| crystal | space group | method | splitting of the top two valence bands [eV] |
|---|---|---|---|
| C34H22N4O8 | No. 2 | r2SCAN+rVV10 | 0.35 |
| Au2BrIRb4 | No. 10 | r2SCAN+rVV10 | 0.17 |
| DyPtSb | F-43m | DFT-r2SCAN | 0.00 |
| Cl11Hg5Tl | No. 12 | r2SCAN+rVV10 | 0.10 |
| BaMg2(AsO4)2 | R-3 | DFT-r2SCAN | 0.00 |
| Ag2O5SiTi | No. 129 | DFT-r2SCAN | 0.37 |
| Cd3NaO4Rb | No. 8 | DFT-r2SCAN | 0.10 |
| O5SbTa | No. 15 | DFT-r2SCAN | 0.30 |